Relaxed structures from a DFT study of these cases:
- C on Ga's site with added H near the interface of Al2O3 on GaN(0001)
- C on Ga's site near the interface of Al2O3 on GaN(0001)

They can include metastable forms and reference structures, such as a clean host or a free molecule. Learned potentials proposed many of the starting structures, and made any amorphous part.

A periodic cell (Al52CGa74H5N75O79, charge +1, net moment 1 μB), relaxed in r2SCAN:
286
Lattice="11.4785 0 0 -0.4415 11.47 0 -0.3313 -0.3754 23.6772" pbc="T T T"
N 0.805 10.115 0.037
N 8.742 2.474 0.115
N 2.525 4.039 0.095
N 7.871 5.522 0.069
N 6.543 0.186 0.236
N 0.341 1.721 0.176
N 10.957 4.816 0.15
N 4.745 6.292 0.199
N 6.982 8.568 0.176
N 3.914 9.374 0.202
N 1.684 7.087 0.274
N 10.059 7.85 0.307
N 9.156 10.897 0.293
Ga 5.17 1.508 0.665
Ga 2.165 2.221 0.692
Ga 7.36 3.759 0.678
Ga 2.564 10.657 0.724
Ga 8.304 0.747 0.848
Ga 10.474 3.032 0.765
Ga 4.316 4.489 0.762
Ga 1.226 5.274 0.828
Ga 9.582 6.034 0.832
Ga 6.557 6.768 0.791
Ga 3.472 7.593 0.849
Ga 0.35 8.391 0.831
Ga 5.681 9.84 0.832
Ga 10.968 11.372 0.769
Ga 8.705 9.091 0.913
N 5.207 1.471 2.66
N 2.117 2.24 2.669
N 10.498 2.999 2.718
N 7.408 3.755 2.685
N 4.308 4.517 2.728
N 2.579 10.668 2.686
N 10.953 11.425 2.71
N 8.297 0.702 2.78
N 1.22 5.317 2.792
N 9.627 6.064 2.806
N 6.52 6.807 2.758
N 3.395 7.583 2.812
N 0.371 8.403 2.779
N 5.668 9.861 2.776
N 8.77 9.085 2.862
Ga 3.453 0.983 3.325
Ga 0.358 1.738 3.344
Ga 5.65 3.244 3.333
Ga 0.825 10.201 3.331
Ga 6.515 0.201 3.363
Ga 8.727 2.498 3.369
Ga 2.55 4.011 3.363
Ga 10.934 4.76 3.4
Ga 7.841 5.523 3.37
Ga 4.745 6.299 3.376
Ga 6.982 8.578 3.421
Ga 3.879 9.383 3.368
Ga 9.197 10.905 3.39
Ga 1.612 7.107 3.453
Ga 10.14 7.83 3.45
N 6.522 0.179 5.315
N 3.457 0.997 5.286
N 0.351 1.739 5.303
N 8.73 2.462 5.328
N 5.646 3.256 5.296
N 2.53 4.022 5.323
N 7.84 5.538 5.325
N 4.686 6.334 5.334
N 3.875 9.366 5.322
N 0.86 10.34 5.253
N 9.212 10.876 5.341
N 10.917 4.721 5.351
N 7.048 8.578 5.367
N 1.368 7.143 5.514
N 10.368 7.762 5.512
H 0.627 9.381 5.581
Ga 5.211 1.473 5.947
Ga 4.307 4.517 5.937
Ga 11.385 -0.012 5.973
Ga 8.289 0.669 5.961
Ga 2.109 2.222 5.967
Ga 10.489 2.948 5.989
Ga 7.406 3.74 5.96
Ga 1.174 5.213 6.024
Ga 9.605 5.969 6.001
Ga 6.505 6.807 5.963
Ga 3.347 7.62 5.986
Ga 8.844 9.092 6.01
Ga 5.67 9.861 5.958
Ga 2.617 10.7 5.952
C 0.228 7.853 6.153
N 0.299 8.133 7.606
N -0.081 -0.127 7.915
N 8.289 0.641 7.909
N 5.171 1.43 7.891
N 2.092 2.171 7.924
N 10.508 2.909 7.946
N 7.404 3.711 7.907
N 4.304 4.492 7.875
N 9.581 5.958 7.931
N 6.525 6.795 7.9
N 3.401 7.556 7.908
N 8.773 9.061 7.933
N 5.632 9.859 7.899
N 2.536 10.602 7.886
N 1.197 5.196 7.972
Ga 5.624 3.211 8.513
Ga 4.754 6.279 8.494
Ga 1.662 6.99 8.534
Ga 10.041 7.725 8.547
Ga 6.971 8.595 8.519
Ga 3.864 9.346 8.536
Ga 0.783 10.032 8.483
Ga 6.506 0.183 8.558
Ga 3.419 0.91 8.578
Ga 0.35 1.638 8.63
Ga 8.726 2.421 8.552
Ga 2.572 3.94 8.554
Ga 10.885 4.696 8.606
Ga 7.812 5.495 8.573
Ga 9.19 10.86 8.577
N 5.621 3.23 10.436
N 4.766 6.299 10.409
N 6.98 8.646 10.443
N 6.479 0.23 10.5
N 3.39 0.897 10.524
N 8.733 2.423 10.486
N 2.595 3.948 10.505
N 7.799 5.512 10.527
N 1.677 7.005 10.507
N 10.074 7.725 10.492
N 3.849 9.352 10.464
N 0.786 9.956 10.467
N 9.21 10.862 10.509
N 0.342 1.6 10.614
N 10.865 4.71 10.566
Ga 1.216 5.189 10.998
Ga 7.385 3.693 11.056
Ga 4.37 4.536 11.078
Ga 6.494 6.851 11.076
Ga 3.474 7.568 11.072
Ga 8.77 9.083 11.071
Ga 5.623 9.906 11.068
Ga 8.272 0.639 11.185
Ga 5.135 1.496 11.173
Ga 2.118 2.183 11.199
Ga 10.47 2.89 11.155
Ga 0.33 8.205 11.232
Ga 2.519 10.577 11.169
Ga 9.526 5.995 11.272
Ga -0.509 11.226 11.254
H 8.307 0.556 12.716
O 1.117 5.018 12.828
O 6.562 7.386 12.83
O 4.764 1.926 12.948
O 7.314 3.342 12.873
O 4.779 4.772 12.913
O 3.86 7.502 12.874
O 9.076 8.93 12.893
O 5.304 10.008 12.873
O 1.834 2.435 13.028
O -0.236 10.663 13.042
O 2.534 10.814 13.047
O 10.401 2.991 13.082
O 9.026 6.123 13.122
O 0.228 7.827 13.127
Al 5.605 3.296 13.749
Al 8.123 7.663 13.654
Al 0.522 3.577 13.79
Al 5.272 8.401 13.805
Al 8.731 2.9 13.891
Al 4.031 6.067 13.909
Al 0.85 6.367 13.931
Al 4.13 10.929 13.945
Al 10.565 9.173 14.054
Al 1.125 11.104 14.272
Al 2.869 2.371 14.491
O 8.668 1.327 14.744
O -0.276 5.224 14.823
O 2.434 6.189 14.758
O 6.962 8.63 14.84
Al 9.349 5.738 14.906
O 5.563 0.468 15.008
O 4.128 3.58 14.985
O 4.229 9.437 14.967
O 5.075 6.873 15.054
O 9.661 7.623 15.085
O 3.09 0.702 15.167
O 0.433 0.757 15.157
O 6.665 2.976 15.223
O 8.983 4.022 15.18
O 0.707 9.594 15.206
O 9.443 10.241 15.184
O 1.384 3.117 15.344
Al 10.157 0.495 15.361
Al 7.044 1.173 15.592
O 7.53 5.95 15.632
Al 7.964 9.645 15.928
Al 6.501 7.326 16.116
Al 7.467 4.228 16.282
Al 4.529 0.84 16.498
Al 2.429 6.497 16.504
Al 0.642 1.973 16.623
Al -0.154 5.08 16.633
O 7.279 11.1 16.563
Al 4.343 3.962 16.713
Al 4.073 9.17 16.659
O 10.345 1.45 16.826
O 2.597 8.22 16.845
O 0.747 6.522 16.884
Al 0.977 9.088 16.876
O 9.732 5.834 16.952
Al 9.625 7.619 17.014
O 7.975 8.275 17.067
O 6.166 1.444 17.208
O 3.824 2.362 17.269
O 5.335 8.068 17.345
O 5.923 4.532 17.352
O 3.227 5.211 17.408
O 10.765 8.918 17.426
O 0.007 3.565 17.501
O 3.988 10.762 17.465
O 8.511 3.828 17.77
Al 9.576 2.467 18.018
Al 7.163 0.373 18.082
O 1.529 1.395 18.105
O 1.557 9.858 18.465
Al 9.062 5.37 18.694
O 8.51 1.199 18.757
Al 3.294 2.327 18.955
O 9.7 7.234 18.998
Al 5.078 7.69 19.06
Al 10.272 9.317 19.109
Al 1.537 -0.018 19.198
Al 5.893 4.651 19.176
O 5.916 10.809 19.259
O -0.627 11.033 19.305
Al 0.312 3.49 19.388
O 2.136 3.686 19.357
O 10.71 4.976 19.445
Al 2.934 5.331 19.375
O 4.653 6.023 19.412
O 3.753 8.824 19.433
O 8.685 10.131 19.372
Al 4.102 10.665 19.365
O 10.576 2.21 19.501
O 1.675 6.652 19.457
O 3.403 0.618 19.61
Al 1.947 8.456 19.649
Al 9.87 0.516 19.687
O 4.807 3.292 19.666
O 7.533 5.215 19.707
Al -0.195 6.681 19.818
O 6.5 8.103 19.947
Al 7.115 9.696 19.876
O 0.114 8.518 20.081
O 1.585 -0.268 21.134
O 0.536 3.646 21.325
O 3.05 5.158 21.312
O 3.983 10.634 21.336
O 9.325 0.643 21.421
O 6.731 2.109 21.351
Al 5.237 2.966 21.548
O 2.042 8.658 21.477
O 3.407 2.311 21.563
O 8.967 3.876 21.598
O 5.806 4.794 21.56
Al 7.603 5.146 21.649
O 10.788 6.334 21.565
O 7.239 9.768 21.649
Al 3.171 0.478 21.664
O 8.027 6.932 21.74
O 4.839 7.655 21.766
O 10.032 9.275 21.757
Al 0.48 9.605 21.758
Al 8.348 2.148 21.9
Al 2.236 3.667 21.874
Al 10.611 4.54 21.936
Al 6.637 8.079 21.901
Al 4.478 5.914 22.007
Al 3.668 9.014 22.016
Al 8.764 10.487 22.146
Al 9.634 7.54 22.152
H -0.009 1.337 22.832
H 6.247 -0.227 22.892
H 1.357 6.732 22.931
N 3.101 0.54 23.646
N 5.265 2.891 23.661

A periodic cell (Al52CGa74H5N75O79, charge +1, net moment 1 μB), relaxed in r2SCAN:
286
Lattice="11.4785 0 0 -0.4415 11.47 0 -0.3313 -0.3754 23.6772" pbc="T T T"
N 0.81 10.12 0.033
N 8.749 2.478 0.12
N 2.538 4.036 0.093
N 7.872 5.526 0.071
N 6.551 0.191 0.242
N 0.35 1.717 0.18
N 10.966 4.823 0.159
N 4.75 6.294 0.202
N 6.986 8.573 0.179
N 3.92 9.38 0.204
N 1.695 7.1 0.259
N 10.063 7.862 0.299
N 9.164 10.902 0.298
Ga 5.174 1.508 0.674
Ga 2.173 2.218 0.697
Ga 7.368 3.762 0.683
Ga 2.564 10.657 0.74
Ga 10.486 3.027 0.756
Ga 4.327 4.49 0.764
Ga 1.253 5.288 0.799
Ga 9.581 6.053 0.817
Ga 6.56 6.775 0.794
Ga 0.357 8.4 0.83
Ga 5.685 9.846 0.838
Ga 10.98 11.366 0.789
Ga 8.312 0.749 0.854
Ga 3.48 7.602 0.851
Ga 8.709 9.099 0.916
N 5.21 1.473 2.668
N 2.123 2.237 2.674
N 10.517 3.01 2.72
N 7.419 3.76 2.697
N 4.32 4.517 2.733
N 2.577 10.662 2.691
N 10.961 11.419 2.721
N 8.305 0.712 2.787
N 1.265 5.336 2.773
N 9.63 6.084 2.796
N 6.525 6.813 2.763
N 3.406 7.589 2.811
N 0.374 8.402 2.762
N 5.676 9.868 2.78
N 8.771 9.094 2.864
Ga 3.454 0.967 3.34
Ga 5.657 3.241 3.34
Ga 10.982 4.801 3.255
Ga 6.52 0.206 3.369
Ga 0.368 1.723 3.354
Ga 8.74 2.499 3.366
Ga 2.563 4.001 3.355
Ga 7.844 5.535 3.369
Ga 4.747 6.303 3.378
Ga 6.987 8.588 3.428
Ga 3.882 9.393 3.375
Ga 0.829 10.185 3.431
Ga 9.209 10.911 3.4
Ga 1.62 7.138 3.456
Ga 10.154 7.858 3.456
H 9.934 4.257 5.006
N 6.531 0.187 5.321
N 3.474 0.988 5.295
N 0.368 1.712 5.314
N 8.758 2.487 5.346
N 5.652 3.259 5.306
N 2.509 4.009 5.318
N 10.8 4.731 5.305
N 7.841 5.549 5.333
N 4.676 6.33 5.336
N 3.885 9.364 5.325
N 0.857 10.244 5.289
N 9.211 10.897 5.349
N 7.05 8.583 5.374
N 1.329 7.115 5.513
N 10.363 7.804 5.512
Ga 4.303 4.515 5.939
Ga 2.547 10.657 5.938
Ga 8.291 0.667 5.969
Ga 5.21 1.465 5.956
Ga 2.124 2.188 5.973
Ga 7.402 3.75 5.982
Ga 1.206 5.218 6.029
Ga 9.555 6.1 6.05
Ga 6.489 6.818 5.965
Ga 3.335 7.632 5.978
Ga 8.846 9.123 6.013
Ga 5.663 9.866 5.963
Ga -0.468 11.346 5.961
Ga 10.521 2.768 6.113
C 0.215 7.843 6.163
N 0.294 8.136 7.603
N -0.084 -0.124 7.926
N 8.287 0.647 7.919
N 5.175 1.434 7.9
N 2.091 2.167 7.933
N 7.402 3.717 7.924
N 4.293 4.492 7.877
N 6.517 6.798 7.903
N 3.388 7.553 7.903
N 8.771 9.067 7.94
N 5.631 9.861 7.905
N 2.543 10.605 7.894
N 10.508 2.898 8.006
N 1.172 5.185 7.955
N 9.574 5.973 7.954
Ga 5.616 3.213 8.523
Ga 4.742 6.283 8.494
Ga 1.646 6.996 8.529
Ga 6.969 8.6 8.524
Ga 3.858 9.348 8.535
Ga 0.786 10.021 8.455
Ga 6.503 0.182 8.566
Ga 3.422 0.9 8.58
Ga 8.705 2.417 8.586
Ga 2.563 3.932 8.558
Ga 10.871 4.704 8.624
Ga 7.799 5.503 8.591
Ga 10.049 7.746 8.568
Ga 9.194 10.866 8.585
Ga 0.367 1.61 8.664
N 5.617 3.233 10.445
N 4.761 6.3 10.41
N 6.977 8.648 10.449
N 6.477 0.232 10.508
N 3.39 0.899 10.53
N 8.727 2.424 10.511
N 2.588 3.951 10.506
N 7.794 5.516 10.54
N 1.671 7.002 10.502
N 10.071 7.731 10.507
N 3.846 9.35 10.466
N 0.784 9.955 10.467
N 9.205 10.866 10.521
N 0.343 1.597 10.637
N 10.859 4.712 10.576
Ga 1.212 5.192 11.007
Ga 7.378 3.699 11.071
Ga 4.364 4.539 11.082
Ga 6.487 6.856 11.083
Ga 3.468 7.569 11.073
Ga 8.764 9.087 11.082
Ga 5.617 9.906 11.073
Ga 8.266 0.635 11.203
Ga 5.132 1.496 11.181
Ga 2.121 2.183 11.21
Ga 10.469 2.888 11.17
Ga 0.331 8.211 11.237
Ga 2.514 10.576 11.168
Ga 9.522 6.002 11.284
Ga -0.508 11.217 11.261
H 8.293 0.549 12.733
O 1.117 5.021 12.835
O 6.557 7.388 12.837
O 7.312 3.349 12.886
O 4.774 4.774 12.917
O 3.854 7.502 12.876
O 9.071 8.932 12.903
O 5.299 10.009 12.878
O 4.763 1.929 12.957
O 1.838 2.443 13.036
O 2.531 10.817 13.05
O 10.402 2.995 13.094
O 9.023 6.125 13.132
O 0.227 7.827 13.132
O -0.239 10.66 13.051
Al 8.118 7.664 13.662
Al 5.604 3.299 13.758
Al 0.525 3.581 13.8
Al 5.266 8.404 13.81
Al 8.73 2.905 13.902
Al 4.029 6.069 13.915
Al 0.85 6.371 13.939
Al 4.127 10.933 13.951
Al 10.563 9.173 14.062
Al 1.124 11.102 14.276
Al 2.872 2.373 14.499
O 8.67 1.331 14.751
O -0.275 5.227 14.83
O 2.433 6.191 14.766
O 6.96 8.633 14.847
Al 9.349 5.743 14.916
O 5.566 0.469 15.013
O 4.13 3.585 14.992
O 4.225 9.44 14.973
O 5.073 6.876 15.058
O 9.663 7.626 15.093
O 3.094 0.703 15.171
O 0.436 0.758 15.163
O 6.666 2.979 15.231
O 8.985 4.026 15.189
O 0.708 9.594 15.213
O 9.444 10.243 15.192
Al 10.159 0.497 15.368
O 1.388 3.119 15.352
Al 7.046 1.175 15.598
O 7.53 5.954 15.637
Al 7.964 9.647 15.935
Al 6.5 7.329 16.121
Al 7.469 4.231 16.289
Al 4.532 0.841 16.503
Al 2.43 6.499 16.513
Al 0.645 1.975 16.63
Al -0.153 5.082 16.64
O 7.281 11.103 16.569
Al 4.346 3.964 16.72
Al 4.074 9.172 16.665
O 10.348 1.453 16.832
O 0.748 6.523 16.895
O 2.597 8.222 16.853
Al 0.979 9.091 16.883
O 9.732 5.838 16.958
Al 9.626 7.623 17.022
O 7.975 8.277 17.073
O 6.168 1.447 17.214
O 3.826 2.365 17.274
O 5.336 8.07 17.349
O 5.925 4.536 17.357
O 3.229 5.213 17.416
O 10.767 8.921 17.433
O 0.01 3.567 17.507
O 3.991 10.764 17.47
O 8.513 3.831 17.776
Al 9.579 2.471 18.023
Al 7.167 0.376 18.088
O 1.532 1.399 18.111
O 1.561 9.862 18.469
Al 9.065 5.373 18.7
O 8.513 1.203 18.762
Al 3.3 2.328 18.96
O 9.702 7.235 19.004
Al 5.082 7.694 19.065
Al 10.277 9.323 19.116
Al 1.542 -0.013 19.203
Al 5.897 4.654 19.181
O 5.92 10.812 19.265
O -0.622 11.038 19.312
Al 0.316 3.492 19.393
O 2.142 3.687 19.367
O 10.714 4.978 19.45
Al 2.939 5.333 19.381
O 4.658 6.027 19.417
O 3.757 8.828 19.436
O 8.689 10.136 19.371
Al 4.106 10.668 19.369
O 10.579 2.214 19.506
O 1.681 6.654 19.462
O 3.409 0.62 19.612
Al 9.874 0.52 19.691
O 4.812 3.295 19.67
O 7.536 5.217 19.712
Al 1.952 8.459 19.653
Al -0.189 6.683 19.82
Al 7.12 9.7 19.88
O 6.504 8.107 19.951
O 0.119 8.52 20.083
O 1.592 -0.262 21.137
O 0.54 3.649 21.331
O 3.055 5.16 21.316
O 3.99 10.637 21.339
O 9.33 0.648 21.426
O 6.738 2.113 21.354
O 2.048 8.663 21.478
O 3.418 2.312 21.567
Al 5.244 2.967 21.552
O 8.972 3.881 21.605
O 5.81 4.796 21.564
O 10.791 6.338 21.567
Al 3.178 0.479 21.672
Al 7.606 5.15 21.65
O 8.03 6.935 21.741
O 7.246 9.772 21.652
O 4.843 7.658 21.768
O 10.036 9.283 21.751
Al 0.486 9.613 21.762
Al 8.354 2.152 21.904
Al 2.244 3.666 21.87
Al 10.616 4.546 21.938
Al 6.641 8.084 21.905
Al 4.483 5.918 22.011
Al 3.673 9.018 22.02
Al 9.638 7.549 22.147
Al 8.77 10.493 22.152
H 0.002 1.324 22.836
H 6.254 -0.221 22.898
H 1.375 6.757 22.916
N 3.107 0.54 23.651
N 5.275 2.892 23.668

A periodic cell (Al52CGa74H5N75O79, charge +1, net moment 1 μB), relaxed in r2SCAN:
286
Lattice="11.4785 0 0 -0.4415 11.47 0 -0.3313 -0.3754 23.6772" pbc="T T T"
N 0.801 10.113 0.032
N 8.74 2.475 0.122
N 2.52 4.038 0.101
N 7.869 5.522 0.077
N 6.539 0.186 0.235
N 0.336 1.716 0.185
N 10.954 4.815 0.164
N 4.742 6.291 0.203
N 6.976 8.567 0.178
N 3.908 9.374 0.202
N 1.68 7.084 0.276
N 10.053 7.848 0.31
N 9.154 10.896 0.295
Ga 5.162 1.503 0.67
Ga 2.16 2.216 0.7
Ga 7.356 3.758 0.684
Ga 2.553 10.653 0.74
Ga 8.301 0.744 0.85
Ga 10.474 3.028 0.777
Ga 4.312 4.487 0.765
Ga 1.225 5.275 0.841
Ga 9.579 6.035 0.843
Ga 6.553 6.768 0.796
Ga 0.348 8.394 0.836
Ga 5.674 9.841 0.833
Ga 10.971 11.363 0.786
Ga 3.466 7.594 0.852
Ga 8.701 9.093 0.914
N 5.199 1.468 2.662
N 2.114 2.235 2.672
N 10.499 2.999 2.731
N 7.403 3.758 2.695
N 4.304 4.516 2.73
N 2.566 10.657 2.69
N 10.953 11.413 2.716
N 8.291 0.705 2.779
N 1.218 5.318 2.807
N 9.623 6.066 2.828
N 6.516 6.807 2.768
N 3.392 7.583 2.811
N 0.365 8.397 2.769
N 5.664 9.863 2.775
N 8.763 9.088 2.863
Ga 3.441 0.966 3.335
Ga 5.64 3.237 3.331
Ga 6.51 0.202 3.363
Ga 0.359 1.717 3.354
Ga 8.725 2.496 3.366
Ga 2.545 4.003 3.364
Ga 10.935 4.758 3.408
Ga 7.834 5.525 3.373
Ga 4.734 6.3 3.375
Ga 10.144 7.848 3.446
Ga 6.976 8.585 3.419
Ga 3.87 9.388 3.371
Ga 0.818 10.182 3.434
Ga 9.2 10.912 3.39
Ga 1.606 7.122 3.46
N 6.525 0.185 5.315
N 3.462 0.992 5.29
N 0.343 1.738 5.308
N 8.726 2.467 5.328
N 5.643 3.257 5.296
N 2.528 4.017 5.325
N 4.676 6.336 5.335
N 3.883 9.371 5.322
N 0.841 10.261 5.292
N 9.207 10.894 5.338
N 10.908 4.729 5.389
N 7.838 5.546 5.357
N 7.047 8.585 5.367
N 1.365 7.152 5.514
N 10.368 7.77 5.536
Ga -0.039 -0.083 5.944
Ga 5.2 1.464 5.941
Ga 7.399 3.728 5.947
Ga 4.302 4.516 5.929
Ga 9.608 6.004 5.929
Ga 6.483 6.825 5.948
Ga 2.539 10.664 5.924
Ga 8.292 0.671 5.954
Ga 2.105 2.203 5.956
Ga 10.489 2.928 5.979
Ga 1.189 5.229 6.008
Ga 3.328 7.64 5.971
Ga 8.845 9.119 5.982
Ga 5.659 9.871 5.952
C 0.238 7.857 6.15
N 0.326 8.153 7.594
N 8.283 0.652 7.909
N 5.172 1.426 7.89
N 2.095 2.172 7.924
N 10.508 2.883 7.94
N 7.391 3.691 7.898
N 4.312 4.495 7.873
N 6.501 6.811 7.89
N 3.393 7.565 7.901
N 8.76 9.091 7.915
N 5.636 9.862 7.899
N 2.554 10.611 7.886
N -0.524 11.342 7.914
N 1.225 5.199 7.964
N 9.587 5.957 8.035
Ga 0.805 10.047 8.444
Ga 5.608 3.193 8.512
Ga 4.726 6.29 8.488
Ga 1.664 7 8.535
Ga 10.106 7.891 8.514
Ga 6.969 8.607 8.517
Ga 3.865 9.355 8.529
Ga 6.505 0.184 8.556
Ga 3.421 0.904 8.569
Ga 0.362 1.612 8.622
Ga 8.725 2.418 8.557
Ga 2.59 3.929 8.55
Ga 10.988 4.603 8.591
Ga 7.668 5.456 8.555
Ga 9.192 10.891 8.569
H 9.554 6.046 9.059
N 5.625 3.232 10.434
N 4.769 6.3 10.406
N 6.981 8.647 10.441
N 6.481 0.233 10.501
N 3.393 0.899 10.523
N 8.736 2.426 10.488
N 2.599 3.949 10.503
N 7.804 5.515 10.51
N 1.681 7.006 10.508
N 10.076 7.726 10.466
N 3.852 9.353 10.462
N 0.788 9.956 10.457
N 9.209 10.863 10.507
N 0.345 1.6 10.613
N 10.871 4.708 10.552
Ga 1.227 5.193 11.001
Ga 7.386 3.689 11.058
Ga 4.373 4.537 11.078
Ga 6.493 6.858 11.077
Ga 3.477 7.573 11.072
Ga 8.767 9.087 11.069
Ga 5.621 9.91 11.068
Ga 8.272 0.638 11.187
Ga 5.134 1.495 11.174
Ga 2.121 2.182 11.199
Ga 10.474 2.883 11.158
Ga 0.338 8.212 11.229
Ga 2.519 10.578 11.163
Ga -0.504 11.222 11.246
Ga 9.532 5.993 11.311
H 8.312 0.563 12.717
O 1.108 5.019 12.827
O 6.57 7.383 12.832
O 4.766 1.93 12.947
O 7.315 3.351 12.874
O 4.78 4.774 12.912
O 3.865 7.502 12.873
O 9.081 8.92 12.885
O 5.307 10.007 12.874
O 1.835 2.439 13.026
O -0.236 10.66 13.037
O 2.534 10.811 13.044
O 10.398 2.995 13.081
O 9.028 6.115 13.126
O 0.22 7.82 13.12
Al 8.126 7.665 13.666
Al 5.603 3.298 13.751
Al 0.521 3.576 13.792
Al 5.274 8.401 13.808
Al 8.727 2.9 13.894
Al 4.032 6.068 13.909
Al 0.847 6.367 13.935
Al 4.128 10.927 13.947
Al 10.565 9.175 14.052
Al 1.124 11.102 14.27
Al 2.869 2.37 14.492
O 8.666 1.325 14.742
O -0.276 5.221 14.825
O 2.434 6.189 14.754
O 6.961 8.631 14.841
Al 9.348 5.736 14.924
O 5.561 0.468 15.007
O 4.128 3.58 14.985
O 4.23 9.436 14.969
O 5.076 6.873 15.053
O 9.65 7.622 15.081
O 3.089 0.7 15.163
O 0.432 0.754 15.154
O 6.666 2.975 15.22
O 8.981 4.02 15.182
O 0.701 9.588 15.201
O 9.438 10.24 15.178
O 1.385 3.114 15.343
Al 10.155 0.494 15.361
Al 7.043 1.171 15.593
O 7.527 5.949 15.631
Al 7.962 9.645 15.93
Al 6.499 7.326 16.12
Al 7.463 4.226 16.285
Al 4.528 0.84 16.5
Al 2.43 6.5 16.502
Al 0.641 1.972 16.624
Al -0.15 5.082 16.638
O 7.279 11.101 16.564
Al 4.339 3.962 16.715
Al 4.072 9.172 16.663
O 10.343 1.452 16.823
O 2.596 8.223 16.84
O 9.731 5.834 16.944
O 0.744 6.534 16.872
Al 0.972 9.081 16.875
Al 9.62 7.618 17.023
O 7.969 8.273 17.066
O 6.166 1.445 17.207
O 3.822 2.362 17.27
O 5.332 8.066 17.345
O 5.92 4.53 17.352
O 3.222 5.212 17.404
O 10.757 8.921 17.424
O 0.01 3.565 17.499
O 3.987 10.764 17.466
O 8.511 3.829 17.769
Al 9.576 2.468 18.017
Al 7.162 0.373 18.085
O 1.527 1.391 18.101
O 1.55 9.855 18.461
Al 9.059 5.369 18.696
O 8.51 1.201 18.756
Al 3.296 2.327 18.959
O 9.693 7.229 18.991
Al 5.075 7.69 19.063
Al 10.272 9.324 19.11
Al 1.536 -0.019 19.197
Al 5.891 4.65 19.18
O 5.914 10.81 19.261
O -0.63 11.038 19.305
Al 0.311 3.493 19.391
O 2.135 3.685 19.355
O 10.712 4.979 19.432
Al 2.931 5.33 19.38
O 4.649 6.022 19.408
O 3.748 8.825 19.427
O 8.681 10.132 19.366
Al 4.1 10.665 19.369
O 10.575 2.213 19.5
O 1.671 6.651 19.453
O 3.401 0.617 19.608
Al 1.943 8.456 19.648
Al 9.868 0.52 19.691
O 4.806 3.29 19.668
O 7.531 5.211 19.708
Al -0.2 6.68 19.82
O 6.497 8.103 19.947
Al 7.113 9.696 19.879
O 0.108 8.515 20.077
O 1.583 -0.27 21.131
O 0.533 3.653 21.326
O 3.048 5.156 21.314
O 3.978 10.632 21.335
O 9.322 0.643 21.423
O 6.731 2.114 21.353
O 2.038 8.657 21.473
O 3.403 2.311 21.564
Al 5.235 2.965 21.556
O 8.967 3.878 21.603
O 5.803 4.795 21.561
O 10.779 6.33 21.564
O 7.239 9.767 21.65
Al 3.166 0.476 21.672
Al 7.601 5.146 21.654
O 8.021 6.931 21.741
O 4.834 7.655 21.763
O 10.027 9.272 21.753
Al 0.477 9.605 21.763
Al 8.347 2.15 21.908
Al 2.232 3.667 21.882
Al 6.633 8.079 21.904
Al 10.609 4.54 21.953
Al 4.474 5.914 22.013
Al 3.662 9.013 22.02
Al 9.629 7.539 22.157
Al 8.763 10.487 22.151
H -0.017 1.33 22.84
H 6.242 -0.226 22.891
H 1.353 6.724 22.932
N 3.095 0.536 23.648
N 5.261 2.89 23.664
